DFT results

crystal  case  functional  remark  result
substitutionally Co-doped Σ5 (310)[001] symmetric tilt GB in fcc Cu  areal density of 1 Co per 0.20 nm² of interface, extension normal to the interface at 0 K, in-plane cell vectors frozen, 40-site bicrystal, minimum width 3.6 Å, interfaces 12 Å apart, strain relative to the Co-free bicrystal length, tensile stress positive  PBEsol  -  normal stress at 0% elongation 1.6 GPa; normal stress at 3% elongation 6.9 GPa; normal stress at 6% elongation 11.2 GPa; normal stress at 9% elongation 14.6 GPa; normal stress at 12% elongation 16.6 GPa; normal stress at 15% elongation 18.7 GPa
Zr substituting for Ni at the Σ5 (210)[001] symmetric tilt grain boundary in CsCl-type NiAl  areal density of 1 Zr per 0.37 nm² of interface, extension normal to the interface at 0 K, in-plane cell vectors frozen, 88-site bicrystal, minimum width 5.7 Å, interfaces 14 Å apart, strain relative to the Zr-free bicrystal length, tensile stress positive  r2SCAN  a rearranged structure's, as it has already given way in part  normal stress at 12% elongation 8.7 GPa; normal stress at 15% elongation 12.4 GPa; normal stress at 16.5% elongation 13.9 GPa; normal stress at 17.25% elongation 14.5 GPa; normal stress at 24% elongation 9.7 GPa; normal stress at 27% elongation 10.0 GPa